Simulation summary

alpha-Al2O3, Ca_{Al}–Ga_{Al} complex, charge 0, spin 1/2, about C1 symmetry, nucleus: O with 3 Al at 1.87 to 2.00 Å, with the most spin | hybrid DFT (HSE06) | principal ¹⁷O hyperfine value (smallest in size) 36.3 MHz | principal ¹⁷O hyperfine value (middle in size) 36.6 MHz | principal ¹⁷O hyperfine value (largest in size) -236 MHz | core-polarization part of the isotropic ¹⁷O hyperfine coupling 76.6 MHz